Crystal; Symmetry; Case; Method; Cubic-to-harmonic force ratio in percent at classical thermal displacements; Percentage share of four-phonon interactions in the scattering of heat-conducting phonons; Coherence contribution to lattice thermal conductivity in percent
Ba2SrSeO6; Fm-3m; T/K = 300; r2SCAN meta-GGA; 12; 25; 7
ScNbCo2Bi2; Pmn21; at 300 K; r2SCAN meta-GGA; 13; 4; 1
RbScS2; R-3m; at 600 K; r2SCAN meta-GGA; 27; 14; 7
Cd2Mn3O8; C2/m; T/K = 300; r2SCAN+U; 14; 5; 3